When LaCuP (I41md) is calculated with r²SCAN, the ρ_0λ along c is 22.53 10⁻¹⁶ Ω m².

When cubic niobium(II) oxide (Pm-3m) (under uniaxial strain of +0.5% in the [111] direction) is calculated with PBEsol, the ρ_0λ along c is 10.20 10⁻¹⁶ Ω m², the E_strain is 0.287 meV atom⁻¹ and the uniaxial stress σ (positive in tension) is 1.497 GPa.

We ran r²SCAN on hexagonal MoPt5 (P-62m) (remark: doubtful) and found that its ρ_0λ along c is 16.37 10⁻¹⁶ Ω m².

When BaZnGa (P63/mmc) is calculated with r²SCAN, the ρ_0λ along c is 43.77 10⁻¹⁶ Ω m².

When tetragonal Ca2Pd (I4/mmm) is calculated with r²SCAN, the ρ_0λ along c is 16.94 10⁻¹⁶ Ω m².

We ran r²SCAN on tetragonal Ca3In2Al (P4/mmm) and found that its ρ_0λ along c is 13.50 10⁻¹⁶ Ω m².

We ran r²SCAN on trigonal MgScPt2Ga2 (P-3m1) and found that its ρ_0λ along c is 10.48 10⁻¹⁶ Ω m².

When hexagonal niobium subnitride (P63/mmc) is calculated with PBEsol, the ρ_0λ along c is 27.09 10⁻¹⁶ Ω m².

We ran r²SCAN on hexagonal NbNiSi (P63mc) and found that its ρ_0λ along c is 9.288 10⁻¹⁶ Ω m².

When tetragonal YZnSi (I41md) (keeping the LaZnSi lattice) is calculated with PBEsol, the ρ_0λ along c is 18.20 10⁻¹⁶ Ω m².

We ran PBEsol on Sc2Ir3Ga (R-3m) (on the lattice of Y2Ir3Ga) and found that its ρ_0λ along c is 8.548 10⁻¹⁶ Ω m².

When tetragonal Zr4ZnSn (I422) is calculated with r²SCAN, the ρ_0λ along c is 10.55 10⁻¹⁶ Ω m².

We ran r²SCAN on tetragonal CaTiIr2Ge (I-4m2) and found that its ρ_0λ along c is 15.59 10⁻¹⁶ Ω m².

We ran PBEsol on hexagonal Ru2Cu (P63/mmc) and found that its ρ_0λ along c is 7.781 10⁻¹⁶ Ω m².

We ran r2SCAN+rVV10 on L10 AgPd (P4/mmm) (superlattice with a 1 + 1 repeat) and found that its ρ_0λ along c is 12.21 10⁻¹⁶ Ω m².

When rhombohedral Li2B (R-3m) (keeping the Mg2B lattice) is calculated with r2SCAN+D3(BJ), the ρ_0λ along c is 31.04 10⁻¹⁶ Ω m².

We ran PBEsol on trigonal CaLi2As2 (P-3m1) (keeping the CaCu2As2 lattice) and found that its ρ_0λ along c is 26.55 10⁻¹⁶ Ω m².

When trigonal TiAuZn (P-3m1) (keeping the TiRhZn lattice) is calculated with r²SCAN, the ρ_0λ along c is 7.525 10⁻¹⁶ Ω m².

We ran r²SCAN on tetragonal SrNiRuGe2 (I-4m2) and found that its ρ_0λ along c is 17.79 10⁻¹⁶ Ω m².

When tetragonal CaNi2As2 (I4/mmm) is calculated with r²SCAN, the ρ_0λ along c is 9.364 10⁻¹⁶ Ω m².

When tetragonal LaCa4Mg (P4/mmm) (keeping the SrCa4Mg lattice) is calculated with r²SCAN, the ρ_0λ along c is 44.66 10⁻¹⁶ Ω m².

We ran r²SCAN on tetragonal HfRuCoP2 (I-4m2) and found that its ρ_0λ along c is 8.627 10⁻¹⁶ Ω m².

When hexagonal SrPt3Al2 (P6/mmm) (keeping the LaPt3Al2 lattice) is calculated with PBEsol, the ρ_0λ along c is 7.363 10⁻¹⁶ Ω m².

When trigonal BaY2S3 (P-3m1) is calculated with r²SCAN (remark: doubtful), the ρ_0λ along c is 25.64 10⁻¹⁶ Ω m².